At the HISS level, an O vacancy near the polar 4H-SiC/SiO₂ interfaces (model 3) (depth 3.1 Å in a-SiO₂ from interface 2 with the C face (0001̄) of 4H-SiC, site with 2 Si neighbours) (remark: one site in one model; shallow levels aren't counted) shows a charge state of lowest formation energy for EF from Ev to Ec of 4H-SiC of 0.00 e.